First-principles data

Within r2SCAN on PBEsol geometries, random substitution of zirconium by aluminum in zirconium trialuminide (Al3Zr) (space group I4/mmm) (tetragonal D0_23, overall defect site fraction 12.0/100, or 48% on the zirconium sublattice) is found to have a density of states at the Fermi level of 0.38 states/(eV atom). An unsupported (111) film with a thickness of 1.78 nm, made of iridium (Ir) (space group Fm-3m) (8 atomic layers thick, top surface covered by an ordered nitrogen overlayer at 7.8 atoms nm⁻²) was studied in PBEsol on rescaled r2SCAN geometries, where its N(EF) per atom of the conductor equals 1.02 states/(eV atom).